C2H6Zn [P21/c]
functional: rVV10
CBM effective mass: 0.61 m0